Simulation summary

compound; space group; method; remark; shear modulus (Hill average) [GPa]; Young's modulus (Hill average) [GPa]; elastic constant C11 [GPa]; elastic constant C12 [GPa]; elastic constant C13 [GPa]; elastic constant C33 [GPa]
tetragonal TiBi₄; P4/mcc; PET-OMat-S (machine-learned potential); doubtful: it relaxed to a cell whose proportions differ from the given one's by over 8%; 12.05; 32.04; 42.71; 11.25; 30.53; 91.96
rhombohedral Hf₄Te₃SeH₄I₄; R3m; MACE-MPA-0+D3(BJ) (machine-learned potential); -; 25.23; 60.82; 120.8; 33.91; 3.28; 41.32